[HSE06 on r2SCAN geometries] low-density a-InGaZnO4 model with ρ = 5.53 g·cm⁻³, In atom (neighbours O at 2.02, 2.05, 2.13, 2.14 and 2.62 Å; nearest metal Zn at 3.08 Å; 2.41 Å from the defect) at an O vacancy (charge +2; the missing O was bonded to 3 In and 1 Zn; nearest metals In at 2.2 Å, In at 2.4 Å, In at 2.8 Å, In at 3.3 Å and Zn at 3.5 Å) (remark: such values missed their lab check, which had only other elements; a learned potential made the glass; includes a lasting rearrangement of the glass): quadrupole coupling constant C_Q of ¹¹⁵In = -367 MHz, EFG asymmetry parameter η = 0.32
[LAK on r2SCAN geometries] amorphous In-Ga oxide (In:Ga = 1:1), In atom (bonded to 6 O; 2.68 Å from the defect) at interstitial H (charge -1; as H on metal; nearest metals Ga at 1.8 Å, In at 2.0 Å, In at 2.7 Å, In at 3.1 Å and In at 3.4 Å) (remark: such values missed their lab check, which had only other elements; a learned potential made the glass; usually not the lowest form at this charge; includes a lasting rearrangement of the glass): quadrupole coupling constant C_Q of ¹¹⁵In = -172 MHz